crystal, space group, functional, formation energy [eV per atom]
C13H10BrNO2, No. 2, r2SCAN+rVV10, -0.13
Cr3RhB3, Cmcm, r²SCAN, -0.28
C15 YbFe2, -, r²SCAN, 0.16
thallium gallium plutonium bromide Tl2GaPuBr6, No. 14, r2SCAN+U, -1.30
YMn5Ge3, Cmcm, r²SCAN, -0.33
SbP3O9, No. 9, r²SCAN, -2.10
Sr2OIF, No. 67, r2SCAN+rVV10, -3.11
Cu2Ag7 intermetallic, No. 139, r²SCAN, 0.06
calcium yttrium zinc germanide Ca2YZn4Ge4, No. 71, r²SCAN, -0.54
TiCoAl2 intermetallic, No. 123, r²SCAN, -0.47
yttrium magnesium fluoride Y2MgF8, No. 12, r²SCAN, -4.27
Li2AuSn intermetallic, No. 216, r²SCAN, -0.55
La2ScIn intermetallic, No. 139, r²SCAN, -0.31
NiPd12Au6 intermetallic, No. 148, r²SCAN, -0.06
Sc2Mg3Al2 intermetallic, No. 65, r²SCAN, -0.25
Cu4ZnGe, Cmcm, r²SCAN, 0.05